DFT (r2SCAN) predicts that Sc4AsTe4 (space group I4/m, no. 87) has a computed band gap of 0.00 eV. hybrid DFT (HSE06) predicts that Hg2Zn5Al2Se6S4 (space group P-4m2) has a computed band gap of 1.50 eV. hybrid DFT (HSE06) gives SnCu2SrSe4 (space group Ama2, no. 40) a computed band gap of 1.46 eV. hybrid DFT (HSE06) gives Hf2Dy2O7 pyrochlore (remark: 4f levels left out) a computed band gap of 4.68 eV. DFT (r2SCAN) predicts that Ag2Hf2N (space group P-3m1, no. 164) has a computed band gap of 0.00 eV. DFT (r2SCAN) predicts that PrPd2Ga2 (space group P4/nmm) (remark: 4f levels left out) has a computed band gap of 0.00 eV. r2SCAN+rVV10 predicts that VInO2F4 (space group P2_1/m, no. 11) has a computed band gap of 3.66 eV. hybrid DFT (HSE06) gives TiAs2O5 (space group C2) a computed band gap of 4.36 eV.